DFT results

## ZnTe (F-43m) with Na on 1.56% of the Zn sites (2.8×10²⁰ cm⁻³), periodic array of neutral dopants, at the undoped r2SCAN+rVV10 lattice, site symmetry -43m
r2SCAN results
remark: not checked against measurements
mean nearest-neighbour distance of sodium: 2.837 Å
distance of Na from the ideal lattice position: 0.00 Å
avg. NN bond length of the replaced host atom (undoped): 2.633 Å